First-principles data

Compound; Symmetry; Method; Result
GaAlN2; P3m1, #156; DFT-r2SCAN; "ρ 4.75 g/cm^3; energy relative to the most stable decomposition products 8 meV per atom; crystal binding energy relative to isolated atoms 5.14 eV per atom"
Ag5(HF2)2F8; C2/m; DFT-r2SCAN; "ρ 5.20 g/cm^3; energy relative to the most stable decomposition products 45 meV per atom; crystal binding energy relative to isolated atoms 2.91 eV per atom"
YZn3GaBi4; P1, #1; r²SCAN+rVV10; "ρ 8.57 g/cm^3; energy relative to the most stable decomposition products 60 meV per atom; crystal binding energy relative to isolated atoms 2.74 eV per atom; electronic DOS g(E_F) 0.22 per eV per atom"
CaAu3BiF2; P4mm; DFT-r2SCAN; "ρ 11.53 g/cm^3; energy relative to the most stable decomposition products 81 meV per atom; crystal binding energy relative to isolated atoms 4.08 eV per atom; electronic DOS g(E_F) 0.19 per eV per atom"
Be4As2Te; P4_2/nmc, #137; r²SCAN+rVV10; "ρ 4.42 g/cm^3; energy relative to the most stable decomposition products 33 meV per atom; crystal binding energy relative to isolated atoms 3.69 eV per atom"
Zr2Ta2Os3Zn; R-3m, #166; DFT-r2SCAN; "ρ 14.41 g/cm^3; crystal binding energy relative to isolated atoms 7.02 eV per atom; electronic DOS g(E_F) 0.589 per eV per atom"
Ca2MnAl3; P6_3/mmc, #194; DFT-r2SCAN; "ρ 2.85 g/cm^3; energy relative to the most stable decomposition products -21 meV per atom; crystal binding energy relative to isolated atoms 3.35 eV per atom; electronic DOS g(E_F) 0.29 per eV per atom"
Fe3AlIr2O9; P63/mcm; DFT-r2SCAN; "ρ 7.56 g/cm^3; energy relative to the most stable decomposition products 177 meV per atom; crystal binding energy relative to isolated atoms 5.33 eV per atom"
Mn2Pd; Cmmm; DFT-r2SCAN; "ρ 8.10 g/cm^3; crystal binding energy relative to isolated atoms 3.87 eV per atom; electronic DOS g(E_F) 0.434 per eV per atom"
VAsO3; Pnma, #62; r²SCAN+U; "ρ 5.31 g/cm^3; energy relative to the most stable decomposition products 106 meV per atom"
V2PdAu2; Immm, #71; DFT-r2SCAN; "ρ 12.70 g/cm^3; energy relative to the most stable decomposition products 44 meV per atom; crystal binding energy relative to isolated atoms 4.23 eV per atom; electronic DOS g(E_F) 0.42 per eV per atom"
Ti3Mo; R-3m, #166; DFT-r2SCAN; "ρ 6.01 g/cm^3; crystal binding energy relative to isolated atoms 4.93 eV per atom; electronic DOS g(E_F) 1.247 per eV per atom"
BaLaSn2N3; Cmcm, #63; DFT-r2SCAN; "ρ 6.61 g/cm^3; energy relative to the most stable decomposition products 2 meV per atom; crystal binding energy relative to isolated atoms 4.58 eV per atom"
Mo2Sb3P2; C2/m, #12; r²SCAN+rVV10; "ρ 6.90 g/cm^3; energy relative to the most stable decomposition products 371 meV per atom; crystal binding energy relative to isolated atoms 3.97 eV per atom; electronic DOS g(E_F) 0.74 per eV per atom"
Li2CoO2; P4_2/nmc, #137; r²SCAN+U; "ρ 3.57 g/cm^3; energy relative to the most stable decomposition products 19 meV per atom"
Mn2F7; Cmmm, #65; r²SCAN+U; "ρ 3.55 g/cm^3; energy relative to the most stable decomposition products 12 meV per atom"
Ge3C3Sb2; P-1; r²SCAN+rVV10; "ρ 4.96 g/cm^3; energy relative to the most stable decomposition products 51 meV per atom; crystal binding energy relative to isolated atoms 5.06 eV per atom; electronic DOS g(E_F) 0.04 per eV per atom"
GdBi3O6; P-1, #2; r²SCAN+rVV10; "ρ 8.55 g/cm^3; energy relative to the most stable decomposition products 29 meV per atom; crystal binding energy relative to isolated atoms 4.85 eV per atom"
In2SnO4; P-3, #147; r²SCAN+rVV10; "ρ 6.85 g/cm^3; energy relative to the most stable decomposition products 78 meV per atom; crystal binding energy relative to isolated atoms 4.58 eV per atom; electronic DOS g(E_F) 0.07 per eV per atom"
ScTi3N5; Cm, #8; r²SCAN+rVV10; "ρ 4.41 g/cm^3; energy relative to the most stable decomposition products 62 meV per atom; crystal binding energy relative to isolated atoms 6.59 eV per atom"
HfMn3Co4; Im-3m, #229; DFT-r2SCAN; "ρ 9.51 g/cm^3; energy relative to the most stable decomposition products 44 meV per atom; crystal binding energy relative to isolated atoms 4.59 eV per atom; electronic DOS g(E_F) 0.56 per eV per atom"
PtSb2S4; P-1; r²SCAN+rVV10; "ρ 5.59 g/cm^3; energy relative to the most stable decomposition products 75 meV per atom; crystal binding energy relative to isolated atoms 3.74 eV per atom"
RuAl2Si; C2/m, #12; DFT-r2SCAN; "ρ 5.17 g/cm^3; energy relative to the most stable decomposition products 58 meV per atom; crystal binding energy relative to isolated atoms 5.06 eV per atom; electronic DOS g(E_F) 0.17 per eV per atom"
BaMnTaN3; I4mm; DFT-r2SCAN; "ρ 7.37 g/cm^3; energy relative to the most stable decomposition products 2 meV per atom; crystal binding energy relative to isolated atoms 5.71 eV per atom"